MoS2, recoiling S atom, 2H polytype, bonded to 3 Mo, 150-atom cell at 0 K, at r2SCAN+rVV10's lattice, kicked about 3° off [000-1], 128° from pointing at a bonded neighbour, on a line that passes 0.2 Å from the Mo atom 4.7 Å ahead, one trajectory after a recoil of 8.29 eV | r2SCAN molecular dynamics | residual S vacancy count: 1